Simulation summary

Within PBE+D3, Si substituting for Al (Si$_{\mathrm{Al}}$) (site 1 of 2) in tetragonal AlBAs$_{2}$ [P$\bar{4}$m2, tetragonal] (x_Si = 8.33%) is found to have a calculated largest eigenvalue gap in the neighborhood of the Fermi level of 0.315 eV and a calculated gap between the highest occupied and lowest unoccupied levels of 0.000 eV.
A neutral Na-on-Ni antisite (Na$_{\mathrm{Ni}}$) in orthorhombic Na$_{2}$NiO$_{2}$ [Immm, orthorhombic] (35-atom host supercell) was studied in AM05, where its net spin magnetisation per cell equals 1 Bohr magnetons and its maximum local spin moment equals 0.172 Bohr magnetons.
In substituting for Sn in SnPtSe4 [P2/m] (1 in 4) was studied in r2SCAN+rVV10 (remark: doubtful: it includes the strain energy of another functional's geometry), where its ΔE$_{sub}$ equals 0.21 eV.
A neutral H interstitial in SiGe7 [Cmm2] (under -1% of biaxial strain in the (110) plane, 32-atom cell, Si-rich) was studied in DFT (PBEsol), where its formation energy E$_{f}$ equals 1.51 eV.
The (100) facet of tetragonal SrLaBi [I4/mmm, tetragonal] (thickness t = 7.3 Å) was studied in DFT (PBE), where its average nearest-neighbor distance equals 3.399 angstrom, its z$_{max}$ − z$_{min}$ of the slab's atomic positions equals 6.035 angstrom and its minimum interatomic distance equals 3.241 angstrom.
Within DFT (PBEsol), rhombohedral HfSn [R$\bar{3}$m, rhombohedral] is found to have a lattice constant a of 3.191 angstrom, a c of 14.69 angstrom, a ρ$_{calc}$ of 11.43 g/cm^3, an average nearest-neighbor distance of 3.064 angstrom and a minimum interatomic distance of 3.064 angstrom.
Within hybrid DFT (HSE06), a sheet of rhombohedral Sc$_{2}$Te$_{3}$ [R$\bar{3}$m, rhombohedral] (number of layers: 1) is found to have an E$_{vac}$ − E$_{CBM}$ of 4.50 eV.
A (100) film of MnCoF$_{4}$ (thickness ≈ 10 Å, indexed as {110} in the underlying tetragonal cell, Br substituted for the outermost F) was studied in DFT (r2SCAN), where its vacuum work function equals 5.35 eV.
Within DFT (r2SCAN), a sheet of MoO$_{3}$-II [P2$_{1}$/m, monoclinic] (number of layers: 1) is found to have a VBM depth below vacuum of 8.85 eV. When MoO3 (Pnma) is measured, the ionisation energy is 9.5 eV.
The (010) facet of orthorhombic TiPdSi$_{2}$ [Pmc2$_{1}$, orthorhombic] (thickness t = 4.8 Å) was studied in PET-OMAD-S (machine-learned potential), where its surface formation energy equals 1.46 J m⁻².
Within DFT-LDA, the (100) facet of tetragonal PtNiAl$_{2}$ [I4/mmm, tetragonal] (thickness t = 8.3 Å) is found to have a vacuum work function of 4.80 eV.
2H-CuAlO$_{2}$ was studied in PBE0, where its calculated largest eigenvalue gap in the neighborhood of the Fermi level equals 4.097 eV and its calculated gap between the highest occupied and lowest unoccupied levels equals 4.097 eV.
Within DFT (PBEsol), Al3BAs4 [P3m1] is found to have a lattice constant a of 3.841 angstrom and a c of 12.85 angstrom.
Within DFT-LDA, the (0001) surface of rhombohedral Sb [R-3m] (3.7 Å film) is found to have a VBM depth below vacuum of 5.16 eV.
Within MS2, Ta [Im-3m] is found to have a N(E) within ~0.2 eV of E$_{F}$ of 1.299 states/eV per atom and a ⟨v$_{F}$⟩ of 6.142 10⁵ m/s.
Within DFT (r2SCAN), cubic CsRbSnCl$_{6}$ [F$\bar{4}$3m, cubic] is found to have an atomic volume of 30.7 Å³ per atom.